We ran r²SCAN on TiNbNi₂ (Pm, monoclinic) and found that its crystal density is 7.88 g/cm³, its energy above the lowest-energy combination of other phases is 20 meV per atom and its cohesive energy E_c is 5.42 eV/atom.

When Ca₂NiMoO₆ (P2₁/c, monoclinic) is calculated with r2SCAN+U, the crystal density is 4.82 g/cm³ and the energy above the lowest-energy combination of other phases is 12 meV per atom.

We ran r2SCAN+rVV10 on MoSn₃As₆ (R3̄m, rhombohedral) and found that its net magnetization is 0.00 μ_B/atom.

We ran r²SCAN on Ba₅C₂F₂ (R3̄m, rhombohedral) and found that its ΔE_f is -1.31 eV/atom.